First-principles data

Ti4Sn(PO4)6 in R-3
functional: r2SCAN
elastic constant (C15): -0.8 GPa

Y3Mg3RhIrCu in P-6
functional: r2SCAN
elastic constant (C11): 117 GPa
elastic constant (C12): 59.8 GPa
elastic constant (C13): 67.1 GPa
elastic constant (C33): 115 GPa
elastic constant (C44): 40.7 GPa

Cu2ZnSiTe2S2 in C2
functional: r2SCAN
elastic constant (C11): 112 GPa
elastic constant (C12): 55.9 GPa
elastic constant (C13): 42.9 GPa
elastic constant (C22): 95.6 GPa
elastic constant (C23): 55.3 GPa
elastic constant (C33): 107 GPa

BiSb7Te12 in C2/m
functional: r2SCAN+rVV10
elastic constant (C11): 76.0 GPa
elastic constant (C12): 19.2 GPa
elastic constant (C13): 18.7 GPa
elastic constant (C22): 75.8 GPa
elastic constant (C23): 18.7 GPa
elastic constant (C33): 33.1 GPa